Computed values

boron nitride (F4̄3m), S-H pair (S(N)–Hᵢ), charge 0, atom: B with 1 H at 1.14 Å, 3 N at 1.57 Å and 1 S at 2.00 Å, 1.1 Å from the defect
functional: PBEsol ΔSCF on r²SCAN geometries
remark: such values missed their lab check, which had only other elements
core-level B 1s binding-energy shift (relative to the perfect crystal): -1.21 eV